DFT results

formula; space group; system; method; remark; result
FeNiB2; Pmn21; (100) surface, 9.2 Å film; r2SCAN meta-GGA; doubtful; WF 5.13 eV
ordered Sn0.5Ge0.5Te; Cm, #8; -; DFT (PBEsol); -; minimum atomic pair distance r_min 2.870 Å
Li4Br3Cl; Pm-3m; -; DFT (PBEsol); -; "highest Gamma-point phonon wavenumber of the calculated cell 236.1 cm-1; enthalpy of mixing ΔH_mix from the Fm-3m end members LiCl and LiBr 10.91 meV atom⁻¹"
niobium tungsten sulfide (NbW3S8); P-6m2, #187; Se_S center (site 3 of 4), on 1 of 24 sublattice sites; DFT-LDA; doubtful: it includes the strain energy of another functional's geometry; substitution energy 0.84 eV
ordered Sn1.5Ge1.5N4; P-6, #174; neutral v_N center (next to 2 Ge and 1 Sn), vs. pure elements, 28 atoms/cell; r2SCAN meta-GGA; -; defect formation enthalpy ΔHf 1.92 eV
Y2ScAlO6; P-6m2; -; DFT (PBEsol); without LO-TO splitting; maximum zone-center phonon frequency (no LO-TO splitting) 825 cm-1
GaAl3N4; Cm; Cd substituting for Ga (site 1 of 2), 1 in 4; LAK; -; "total spin magnetic moment of the cell 1 Bohr magnetons; maximum atom-resolved spin moment 0.245 Bohr magnetons"
(111)-oriented antifluorite diberyllium boride surface; -; thickness t = 15.8 Å; DFT (PBE); -; "mean distance to the closest neighbouring atom 1.955 Å; film thickness (nucleus to nucleus) 13.98 Å; minimum atomic pair distance r_min 1.920 Å"